Within PW6B95-D3(BJ)//ωB97X-D3(BJ), gaseous IrO(C2H4)(acac) (acac: acetylacetonate) (remark: the singlet is spin-contaminated, so the true gap may be twice this; strong spin-orbit coupling is left out) is found to have a singlet energy relative to the triplet of 30.8 kJ mol⁻¹.